Computed values

When Ge$_{2}$MgS$_{2}$Te (P$\bar{3}$m1, no. 164) is calculated with HSE06 (remark: doubtful: it includes the strain energy of another functional's geometry), the heat of formation is -0.48 eV atom⁻¹.
When Cr$_{4}$AlN$_{3}$ (P6$_{3}$/mmc, no. 194) is calculated with PET-OMat-S (machine-learned potential), the heat of formation is -0.41 eV atom⁻¹.
When Au6CdBi (Pmm2) is calculated with r²SCAN, the heat of formation is -0.03 eV atom⁻¹.
We ran SevenNet-0 (machine-learned potential) on CoNiAgCu (Pmm2, no. 25) and found that its heat of formation is 0.25 eV atom⁻¹.
When FePd$_{2}$Ni (P2/m, no. 10) is calculated with RPA@PBEsol (remark: doubtful: it includes the strain energy of another functional's geometry), the heat of formation is -0.08 eV atom⁻¹.
We ran revTPSS on Ti$_{3}$MoAl$_{2}$ (P4/mmm, no. 123) and found that its heat of formation is -0.35 eV atom⁻¹.
When Ge$_{2}$SeS$_{3}$ (Pmc2$_{1}$, no. 26) is calculated with r²SCAN, the heat of formation is 0.02 eV atom⁻¹.
When wurtzite-kesterite Ag$_{2}$ZnSiS$_{4}$ is calculated with PET-MAD-S 1.6 (machine-learned potential), the heat of formation is -0.64 eV atom⁻¹.
We ran MACE-MPA-0 (machine-learned potential) on CrPd$_{5}$Cu$_{2}$ (I4/mmm, no. 139) (remark: not the ground state) and found that its heat of formation is -0.09 eV atom⁻¹.
When Y$_{3}$Os$_{2}$Au (P4/mmm, no. 123) is calculated with LDA (remark: doubtful: it includes the strain energy of another functional's geometry), the heat of formation is -0.40 eV atom⁻¹.
When Sc$_{3}$Ni$_{2}$Cu (P$\bar{3}$m1, no. 164) is calculated with r²SCAN, the heat of formation is -0.42 eV atom⁻¹.
When ZnSb$_{2}$ (P$\bar{3}$m1, no. 164) is calculated with PET-OMat-S (machine-learned potential), the heat of formation is 0.09 eV atom⁻¹.